{"formula": "hydroxylated α-cristobalite SiO₂(101) (single silanols, 4.9 OH/nm²)", "case": "band of the Mo-O stretch of O bonded to Mo and Si (mixed with the Si-O stretch of O bonded to Mo and Si; one mode per cell) at the reacting site after the step O-MoCl4* + AlMe3 → O-MoMeCl3* + AlMe2Cl (earlier: MoCl5 binds at O-H and loses Cl as HCl), simulation cell of 1.6 nm²", "xc": "rev-vdW-DF2", "remark": "such values missed their lab check in r2SCAN+rVV10; the product may have lower forms", "harmonic wavenumber [cm-1]": 949}
{"formula": "Si(110) surface with all other sites capped by H", "case": "band of the Si-H stretch of SiH bonded to three Si (the higher in wavenumber of 2 such; one mode per cell) at the reacting site after the step SiH3CH3(g) → SiH3* + CH3* (at two bonded surface atoms (bare Si and bare Si)), simulation cell of 1.3 nm²", "xc": "r2SCAN+rVV10", "remark": "the product may have lower forms", "harmonic wavenumber [cm-1]": 2176, "0→1 transition wavenumber (Morse oscillator estimate) [cm-1]": 2097, "harmonic wavenumber ν̃ of the deuterated analogue (D instead of H) [cm-1]": 1565}